TiVP2S6, ultrathin sheet, biaxial strain ε∥ = -0.8%; PET-OMat-S (machine-learned potential); energy relative to the unstrained cell 1.046 meV/atom; mean in-plane stress, positive in tension -0.707 N/m
AgAlSSe (Cc), under biaxial strain of +0.75% in the (010) plane; MACE-MPA-0 (machine-learned potential); energy relative to the unstrained cell 0.658 meV/atom; mean in-plane stress, positive in tension 0.595 GPa